Calculated properties

* monoclinic Ca₅S₆Sr (space group C2/m), S-site P (site 2 of 2), 1/24 substitution: r2SCAN+rVV10 net spin magnetic moment per cell 1 μB, maximum atom-resolved spin moment 0.606 μB
* monoclinic Co₂Ni₅Pt₅ (space group C2/m), neutral N interstitial, calculated in a cell of 36 atoms: r2SCAN+rVV10 (remark: doubtful) net spin magnetic moment per cell 29.3 μB